First-principles data

Task: estimate the MACE-MPA-0 (machine-learned potential) result for MnGe3Se3Te (P4/mmm, no. 123) (remark: not the ground state; without LO-TO splitting).
Answer: highest-frequency Γ mode without LO–TO splitting 168 cm^-1

Q: What does DFT (PBEsol) give for α-GeTe (R3m) (-1.5% biaxial strain in the (0001) plane) (remark: without LO-TO splitting)?
A: The highest-frequency Γ mode without LO–TO splitting is 131 cm^-1.
Experimentally, unstrained GeTe (rhombohedral, R3m) has a highest zone-centre phonon of 123 cm⁻¹ (A1 mode, Raman).